Calculated properties

the reaction SiHCl3* → SiHCl2* + Cl* on Si-terminated NbSi2(10-12) precovered with 16.3 F per nm², 1.53 nm² cell; harmonic transition-state theory on RPBE//rev-vdW-DF2 (remark: the surface itself rearranges; the layer rearranges into a higher form than its reference, and a lower one may exist; an adsorbed state may be short-lived; the layer has a lower arrangement that the search missed; the barrier may be too high, as the path starts above the reactants' lowest state; may include a further rebuilding of the surface); log10 of the site-normalized backward rate constant in s⁻¹ at unit coverages, 300 °C -15.8
Si2H6* → SiH3SiH2* + H* on the Si-terminated CoSi2(111) surface with 1.3 iPr-amd/nm² preadsorbed, 1.49 nm² cell, iPr-amd: N,N'-diisopropylacetamidinate; harmonic transition-state theory on RPBE//rev-vdW-DF2; log10 of the site-normalized backward rate constant in s⁻¹ at unit coverages, 300 °C 0.0; log10 of the reactive sticking probability at 300 °C, assuming no blocking by the layer -19.7
reaction RuCp2* + O* → Ru(Cp)* + cyclo[CH(O)CHCHCHCH]* on Ru(10-15); harmonic transition-state theory on rev-vdW-DF2 (remark: this method missed its lab check on barriers; an adsorbate's ring lies on the surface, and has nearly left its metal; only an estimate, as no saddle converged); log10 of the site-normalized backward rate constant in s⁻¹ at unit coverages, 300 °C -7.9
reaction SiF* → F* + Si* on Si-terminated tetragonal WSi2(112) precovered with 12.1 O per nm², slab area 1.24 × 10⁻¹⁴ cm² per cell; harmonic transition-state theory on RPBE//rev-vdW-DF2 (remark: the surface itself rearranges; the layer rearranges into a higher form than its reference, and a lower one may exist; may include a further rebuilding of the surface); log10 of the site-normalized backward rate constant in s⁻¹ at unit coverages, 300 °C 4.5
dissociation of adsorbed HCOOH into adsorbed CHOH and O on PF3-precovered Rh(111) (3.0 PF3 per nm²), slab area 1.01 × 10⁻¹⁴ cm² per cell; harmonic transition-state theory on r2SCAN+rVV10//rev-vdW-DF2 (remark: the same calculation in rev-vdW-DF2 missed its lab check on clean surfaces' barriers; an adsorbed state may be short-lived; the barrier may be too high, as the path starts above the reactants' lowest state; the slab's lower magnetic state isn't used); log10 of the site-normalized backward rate constant in s⁻¹ at unit coverages, 300 °C 5.1
the reaction CH3CH2I* → C2H5* + I* on Mo(110) precovered with 2.3 (EtCp) per nm², 1.75 nm² cell; harmonic transition-state theory on RPBE//rev-vdW-DF2 (remark: the barrier may be too high, as the path starts above the reactants' lowest state; the barrier may be too low, as DFT didn't follow the whole path); log10 of the site-normalized backward rate constant in s⁻¹ at unit coverages, 300 °C 0.0
bond scission in IrH(PF3)4* to give IrH(PF3)3* and PF3* on Ir(111) with a pre-existing CO adlayer of density 5.6 nm⁻², slab area 1.61 × 10⁻¹⁴ cm² per cell; harmonic transition-state theory on r2SCAN+rVV10//rev-vdW-DF2 (remark: the same calculation in rev-vdW-DF2 missed its lab check on clean surfaces' barriers; no saddle was found on the path); log10 of the site-normalized backward rate constant in s⁻¹ at unit coverages, 300 °C -20.2; log10 of the reactive sticking probability at 300 °C, assuming no blocking by the layer -2.0
SiCl3OC(CH3)(CHC(CH3)(O))* → SiCl2OC(CH3)(CHC(CH3)(O))* + Cl* on Sc/Si-terminated ScSi(010) (axes c < a < b); harmonic transition-state theory on RPBE//rev-vdW-DF2 (remark: it probably has a faster way to split); log10 of the site-normalized backward rate constant in s⁻¹ at unit coverages, 300 °C -8.3; log10 of the reactive uptake coefficient per gas-surface collision at T = 300 °C 0.0